With PBEsol, we obtain for Ba3Ta2TiO9 in P-3m1 an enthalpy of formation of -3.11 eV atom⁻¹. With r2SCAN+SOC, we obtain for Zn substituting for Ga in LaAu5Ga2Sn in P4/mmm (1 in 8) an electronic density of states near the Fermi level (within about 0.4 eV) of 0.390 states/eV per atom. Calculations on rhombohedral ZrPd4Al3(10-10) surface in R-3m, no. 166 (6.3 Å thick) with r2SCAN yield a work function φ of 3.96 eV. Calculations on monoclinic Hf2Ti2SnS10 in C2/m, no. 12 with rev-vdW-DF2 (remark: doubtful: it includes the strain energy of another functional's geometry) yield an enthalpy of formation of -1.38 eV atom⁻¹. Calculations on RbZnP in P-6m2 with PBEsol yield a lowest zone-center optical phonon frequency (negative if imaginary) of 78.85 cm⁻¹. Calculations on hexagonal SrCu2Sn in P63/mmc, no. 194 with rev-vdW-DF2 yield a bulk modulus of 50 GPa. Calculations on monoclinic La2Zn2CdGa2 in C2/m, no. 12 with SevenNet-0 (machine-learned potential) yield a modulus of rigidity (Hill average) of 14.20 GPa, a Hill-averaged Young's modulus of 39.38 GPa, a highest Γ-point phonon frequency of the simulation cell of 148.9 cm⁻¹, an excess enthalpy over a mechanical mixture of C2/m La2Zn3Ga2 and C2/m La2Cd3Ga2 of -17.40 meV/atom, an isotropic Poisson ratio (VRH) of 0.387 and a vL (polycrystal) of 3.345 km s⁻¹. With r2SCAN+SOC, we obtain for neutral interstitial B (B_i) in tetragonal Ag7Cu in P4/mmm, no. 123 (Cu-rich limit, 32-atom supercell) (remark: doubtful: it includes the strain energy of another functional's geometry) a defect formation energy of 1.52 eV. Calculations on a substitutional Br impurity at the N site (Br_N) (site 1 of 2) in wurtzite-derived ZnSiN2 (dopant: Br, 6.25%) with HSE06 yield an a-axis length of 5.344 Å, a unit-cell parameter b of 6.377 Å, a c-axis length of 5.131 Å and a volumetric strain based on volume per atom of 6.089 %. Calculations on the (100) surface of Au3Ag2In2 in C2/m (11.8 Å film) with MS-PBEl yield an electronic density of states near the Fermi level (within about 0.2 eV) of 0.270 states/eV per atom. Calculations on tetragonal Y4Al2O(100) surface in I4/mmm, no. 139 (11.4 Å thick) with LDA (remark: doubtful: it includes the strain energy of another functional's geometry) yield an E_surf of 1.27 J/m2. With HSE06, we obtain for Cd2SeS in Pmc21 an effective mass of electrons of 0.14 mₑ.